Computed values

formula & space group & case & method & remark & result \\
\hline
bare AlN(10-10) & - & ordered monolayer of the amine C18H39N (R-NH2 → RNH2*, R = octadecyl), 3.24 molecules per nm², 1 per cell & rev-vdW-DF2 & not checked against measurements; protons moved, so the layer isn't quite the equation's product & SAM formation energy per molecule vs the unfunctionalized surface and gas-phase precursor (negative if exothermic) -3.89 eV; area-normalized reaction energy with respect to the uncoated substrate and the vapor (negative values favorable) -12.6 eV/nm² \\
amorphous In-Ga-Zn oxide (In:Ga:Zn = 1:4:1) & - & O atom (bonded to 1 In and 2 Ga at 1.82 to 2.21 Å), defect-free, quenched sample 8 & r2SCAN with semicore states & such values missed their lab check; a learned potential made the glass & ¹⁷O quadrupolar coupling constant C_Q 4.94 MHz \\
carbon substituting for oxygen together with added hydrogen near the amorphous HfO$_2$/amorphous InGaZnO$_4$ interface & - & 3.7 Å from interface 2 on the amorphous InGaZnO$_4$ side & DFT-HSE06 & one site in one model; the passivant doesn't stay bonded at the defect; its depth differs with its charge & total spin moment in charge state +5 0.00 Bohr magnetons \\
the gas-phase ion-pair formation e⁻ + MgH(NEt2) → MgH⁻ + NEt2⁺ (rearranged) + e⁻ & - & - & B2GP-PLYP-D3(BJ)//ωB97X-D3(BJ) & not checked against measurements & 0 K thermochemical threshold energy 7.43 eV \\
Cl at an interstitial site in amorphous In-Ga-Zn oxide (In:Ga:Zn = 4:1:1 at. ratio) & - & charge -1, as a chloride ion, with Cl bonded to Zn at 2.33 Å, Zn at 2.52 Å, In at 2.64 Å & DFT-r2SCAN & a learned potential made the glass & highest harmonic vibrational frequency of the defect atoms (host fixed) 234 cm^-1; Bader charge q$_{Bader}$ of that Cl -0.65 e \\
clean anatase TiO$_2$ (101) slab & - & reaction Ti(CH3COO)2* + CH3COOH(g) → Ti(CH3COO)3* + H* (on O) at a top Ti atom (originally bonded to 5 O), 1.55 nm² supercell & HSE06-D3(BJ)//r2SCAN+rVV10 & not checked against measurements; a state may be metastable & reaction energy of the ligand's uptake -0.94 eV \\
bare TiN(100) following sulfur adsorption, 5.6 × 10¹⁴ cm⁻² S added & - & removal of one surface atom as Ti(g), 0.71 nm² supercell & rev-vdW-DF2//r2SCAN+rVV10 & not checked against measurements; a rebuilt layer, which a real surface needn't reach; an upper bound & ΔE$_{rem}$ (minimum over sites found, any ligands supplied by the surface) 9.38 eV \\
alpha-Al$_2$O$_3$ & - & Cu-Mg pair (Cu$_\text{i}$–Mg$_\text{Al}$), charge -1, spin 1/2, about C3 symmetry, nucleus: O with 4 Al at 1.81 to 2.00 Å, 4.38 Å from the atom with the most spin, mean of 3 alike & DFT-HSE06 & this charge is never the stable one; the sign means little, as η is near 1 & ¹⁷O C$_Q$ -2.23 MHz; η 0.95 \\
a regular Si-O bond near the interface of HfO2/SiO2 on Si0.75Ge0.25(001) strained to Si & - & 1.7 Å into the amorphous SiO2 from interface 1, the upper (001) face of Si0.75Ge0.25 against SiO2, total charge 0, reaction: among the atoms of Si-O + H2, a step that breaks Hf-H and H-H and forms O-H and Si-H & r2SCAN + transition-state theory with a kT/h prefactor & one path at one site in one model; a more direct path may be much lower; not checked against measurements & log10 of the zero-point-energy-corrected forward reaction frequency in Hz (s⁻¹) at 125 °C -25.1; log10 of the zero-point-energy-corrected forward reaction frequency in Hz (s⁻¹) at 400 °C -9.4; log10(k$_{rev}$/s⁻¹) with zero-point energy correction at 125 °C 2.6; log10(k$_{rev}$/s⁻¹) with zero-point energy correction at 400 °C 7.0 \\
elementary reaction Ta(CH$_3$O)$_5$(NH)* + H* → Ta(CH$_3$O)$_4$(NH)* + CH$_3$OH* on ε-TaN(10-11) with N termination & - & - & harmonic transition-state theory on RPBE//rev-vdW-DF2 & a much lower path may exist; further bonds break past the saddle & base-10 logarithm of the per-site forward rate constant in s⁻¹ at 200 °C and unit coverages -11.3; base-10 logarithm of the per-site forward rate constant in s⁻¹ at 300 °C and unit coverages -7.0; base-10 logarithm of the per-site forward rate constant in s⁻¹ at 400 °C and unit coverages -4.0; log10 k$_b$ (s⁻¹ per site, unit coverages) at 300 °C -3.6 \\
wet-etch step in which aqueous HCl breaks the In-O bond of In(OH)$_2$(H$_2$O)-OZn(OH)(H$_2$O)$_2$ (cluster model of an IGZO- or ITO-type oxide of In, Ga, Zn or Sn) & - & microsolvated by 3 additional H2O, c(preassociated etchant) = 1 mol/L, entering ligand first adds to the metal center & ωB97M-V/SMD//B3LYP-D4 & this method missed its lab check; the metal has fewer neighbors than in many solids, so may react far more easily than its film; the metal may hold too few waters; ωB97M-V's barriers on metals are below measured ones; forms with a further bridge, which can be much lower, were left out & ΔG‡ at 25 °C (maximum rise in G from the reactants or any prior minimum) 34.3 kJ mol⁻¹; log₁₀(k$_{TST}$/s⁻¹) per bond (25 °C, [preassociated etchant] = 1 M) 6.8 \\
amorphous Al2O3 between TaN(001) electrodes & - & Al atom (bonded to 4 O at 1.78 to 1.90 Å and 1 N at 1.95 Å; 2.4 Å into the amorphous Al2O3 from the electrode's outer plane) in a stack & LAK ΔSCF on r2SCAN geometries & atoms' shifts narrowly missed their lab check; one small model of the interface; the stack has a lower, rebuilt form; the shift's zero is unsure by a few tenths of an eV; the frozen core made Al's shifts 12% off in test molecules & Al 2p binding energy shift relative to the average in amorphous Al$_2$O$_3$ at 3 to 5.5 Å from the metal -0.26 eV \\
HfO2 & Pca21 & La on Hf's site next to La on Hf's site, in its lowest form at each charge & DFT-HSE06 & the pair may not be bound; its two charges lie on unlike sites or axes; not checked against measurements & (0/2−) charge transition level above the VBM 1.03 eV; d(E$_T$ − E$_V$)/dp, 0/-2 level 7 meV/GPa; pressure derivative of the (0/-2) level depth below the conduction-band minimum 2 meV/GPa \\
SiHCl2 adsorbed on Si-terminated tetragonal MoSi2(112) precovered with 14.5 F per nm² & - & 1.24 nm² cell & rev-vdW-DF2 & the surface itself rearranges; the layer rearranges into a higher form than its reference, and a lower one may exist; an adsorbed state may be short-lived; the layer has a lower arrangement that the search missed; may include a further rebuilding of the surface & Bader net charge Q$_{ads}$ 0.15 e; Δφ on adsorption -0.34 eV; highest-frequency harmonic mode of the adsorbate 2169 cm^-1 \\
NH$_2$ on the Al-terminated (10-11) surface of Ni$_2$Al$_3$ & - & - & RPBE//rev-vdW-DF2 & the same calculation in rev-vdW-DF2 missed its lab check & formation energy referenced to gas-phase NH$_3$ and H$_2$ -1.30 eV \\
MoHCl$_4$ + H$_2$ → MoH$_2$Cl$_3$ + HCl (gas-phase protonolysis) & - & - & PW6B95-D3(BJ)//ωB97X-D3(BJ) & the same calculation in ωB97M-V missed its lab check on transition metals' reaction enthalpies & enthalpy change of the reaction at 298 K 44.4 kJ mol⁻¹ \\
Y-doped layered hexagonal Al$_{0.67}$Sc$_{0.33}$N (16.7% of cation sites, layers held flat) & - & on a wurtzite-phase (0001) template at +1% epitaxial strain, single quasirandom Al$_{24}$Sc$_{16}$Y$_8$N$_{48}$ supercell & HSE06 on r2SCAN+rVV10 geometries & not checked against measurements & highest occupied level with respect to that of the wurtzite film, using the anions for alignment 1.01 eV; CBM relative to the wurtzite film's CBM (anion-aligned) -0.66 eV \\
Aurivillius-phase SrBi$_2$Ta$_2$O$_9$ & Cmc2$_1$ & Gd-on-Ta substitution (Gd$_\text{Ta}$) & DFT-r2SCAN & - & Gd–O nearest-neighbour bond length for charge 0 2.16 Å; Gd off-site displacement, q = 0 0.29 Å; Gd–O nearest-neighbour bond length for charge -2 2.16 Å; Gd off-site displacement, q = -2 0.14 Å \\
transition state of the gas-phase oxidative addition Ir(acac)(cod) + CH3OH → IrH(CH3O)(acac)(cod) & - & singlet path; acac: acetylacetonate, cod: 1,5-cyclooctadiene & ωB97X-D3(BJ) & - & length of the breaking O–H bond 1.41 Å; Mayer bond order for the O-H bond being cleaved 0.33; forming Ir–O bond length 2.15 Å; Mayer bond order (MBO) of the Ir–O bond being formed 0.47; forming Ir–H bond length 1.62 Å; Mayer bond order (MBO) of the Ir–H bond being formed 0.59 \\
the aqueous cleavage of the Si-Si bond of SiH2(SiH3)-SiH3 (a cluster model of silicon) by water & - & 2 further explicit waters, in pure water, direct path with no adduct & ωB97M-V/SMD//B3LYP-D4 & this method missed its lab check & ΔG$_{RC}$ relative to isolated reactants (T = 25 °C) 24.0 kJ mol⁻¹; free energy of the activated complex relative to the isolated reactants, Si-O bond forming as the Si-Si bond breaks with H transfer, 25 °C 151.3 kJ mol⁻¹; Gibbs energy ΔG of the post-reactive complex relative to the reactants at infinite separation (25 °C) -44.9 kJ mol⁻¹ \\
Zn ad-cluster of 2 atoms on Ir(111) & - & most stable three-dimensional or standing geometry & r2SCAN+rVV10 & - & shortest Zn-Zn distance in the cluster 2.43 Å; shortest interatomic distance to Ir in the surface 2.52 Å; overall charge state of the cluster from Bader charge analysis 0.59 e; cluster net spin magnetic moment from Hirshfeld analysis 0.0 Bohr magnetons; cluster/support interaction energy with the isolated cluster kept at its adsorbed geometry (positive for attraction) 2.96 eV \\
isolated Co adatom on Cu(111) whose top layer contains Ti at a fraction of 1/4 & - & - & transition-state theory on r2SCAN+rVV10 & not checked against measurements; the adatom is metastable, as it's lower once it enters or rearranges the surface; functionals disagree on its spin; the added element's arrangement is assumed & single-path hopping rate in the most favourable direction at 25 °C 1.5e+09 s⁻¹; single-path hopping rate in the most favourable direction at 100 °C 6.5e+09 s⁻¹; single-path hopping rate in the most favourable direction at 250 °C 3.4e+10 s⁻¹; single-path hopping rate in the most favourable direction at 400 °C 8.7e+10 s⁻¹ \\
the reaction cyclo[CCCH2CHCHCHCHCH]* → cyclo[CCCH2CCHCHCHCH]* + H* on Al/Cu-terminated θ-CuAl2(101) & - & - & rev-vdW-DF2 & this method missed its lab check & E$_a$ from the adsorbed reactant 1.71 eV \\
gas-phase silylation MoCp2Cl2 + SiH4 → Mo(SiH3)Cp2Cl + HCl & - & - & ωB97M-V//ωB97X-D3(BJ) & not checked against measurements & enthalpy change of the reaction at 298 K 12.9 kJ mol⁻¹; Gibbs free energy of the products relative to the reactants at 100 °C and 1 bar 20.2 kJ mol⁻¹; Gibbs free energy of the products relative to the reactants at 200 °C and 1 bar 22.0 kJ mol⁻¹; Gibbs free energy of the products relative to the reactants at 300 °C and 1 bar 23.7 kJ mol⁻¹; Gibbs free energy of the products relative to the reactants at 400 °C and 1 bar 25.3 kJ mol⁻¹ \\
Mg3CdTe4 & P-43m & interstitial As, an ordered alloy & r2SCAN+rVV10 with HSE06 band edges & a lower state may be missing; the guest may have taken a host atom's site & maximum stable charge state 3 e \\
Mo & Im-3m & ordered Se-for-Mo substitution (1 per 16 Mo sites), neutral Mo$_{15}$Se supercell, space group Pm-3m, uniaxial tension along [100], transverse stresses relaxed & RPBE & not checked against measurements; earlier instabilities weren't tested & ideal tensile strength (first maximum of the true stress) 22.0 GPa; critical engineering strain ε$_c$ at peak tensile stress 12.5 %; ideal tensile strength change (σ$_{alloy}$ − σ$_{host}$)/σ$_{host}$ -19.9 % \\
β-Ga$_2$O$_3$ & - & In-Ca pair (In$_\text{Ga}$–Ca$_\text{Ga}$), charge 0, spin 1/2, on the Ga site with 6 O at a mean 2.00 Å and the Ga site with 6 O at a mean 2.00 Å, about C1 symmetry, nucleus: Ga with 6 O at 1.94 to 2.08 Å, 4.39 Å from the atom with the most spin & DD-PBE0 on HSE06 geometries & - & ⁶⁹Ga quadrupole coupling constant 11.7 MHz; net spin within the atom's Voronoi cell 0.000 electrons \\
the reaction SiCl2F2* → SiCl2F* + F* on Ni/Si-terminated NiSi(010) (axes b < a < c) & - & - & optB88-vdW//rev-vdW-DF2 & not checked against measurements & reaction energy for separately adsorbed reactants and products -0.90 eV \\
non-crystalline Ga-Zn oxide of metal composition Ga:Zn = 1:1 & - & O atom (neighbours Ga at 1.88 Å (which has 4 O), Zn at 2.01 Å (4 O), Zn at 2.04 Å (4 O), Zn at 2.07 Å (4 O); 3.14 Å from the defect) at an O vacancy (charge +2; the missing O was bonded to 2 Ga and 1 Zn; nearest metals Ga at 3.0 Å, Zn at 3.0 Å, Ga at 3.0 Å, Ga at 3.0 Å and Ga at 3.7 Å) & r2SCAN with half a core hole & such values missed their lab check; a learned potential made the glass; includes a lasting rearrangement of the glass & shift in the O K-edge absorption threshold with respect to the same atom without the defect 1.02 eV; O K-edge absorption centroid shift relative to the same atom without the defect 0.25 eV \\
adsorbate-free P-terminated Si(001) surface with 2×1 periodicity & - & neutral S atom on Si's site, 2.36 nm² supercell & r2SCAN+rVV10 & includes a rearrangement of the surface & average bond length between S in the second atomic layer and its host neighbors 2.21 Å; mean S–host bond distance at a third-layer site between the dimer rows 2.31 Å \\
amorphous Ga-Zn oxide (Ga:Zn = 2:1) & - & O atom (neighbours Ga at 1.83 Å (which has 4 O), Ga at 1.88 Å (4 O), Zn at 2.06 Å (4 O); 2.06 Å from the defect) at an O vacancy (charge +2; the missing O was bonded to 3 Ga; nearest metals Ga at 2.1 Å, Ga at 2.1 Å, Ga at 2.6 Å, Ga at 2.8 Å and Zn at 2.9 Å) & DFT-r2SCAN & not checked against measurements; a learned potential made the glass; without the cell's charged background, about 0.2 eV higher per unit of positive charge; with the core hole its sign may differ & initial-state ΔBE(O 1s) vs. the O mean in the defect-free film 0.42 eV; initial-state ΔBE(O 1s) vs. the same atom without the defect 0.76 eV \\
elementary step TaF$_5$(ads) + H(ads) → TaF$_4$(ads) + HF(ads) on Al-terminated Al$_3$Ta(110) at a precoverage of 17.2 H nm⁻² & - & supercell area of 1.4 nm² & rev-vdW-DF2 & this method missed its lab check on clean surfaces' barriers; the surface itself rearranges; the barrier may be too high, as the path starts above the reactants' lowest state; the layer rearranges into a higher form than its reference, and a lower one may exist; the search may have missed a lower arrangement of the layer; may include a further rebuilding of the surface; only an estimate, as no saddle converged & energy barrier measured from the isolated adsorbed reactants 4.06 eV \\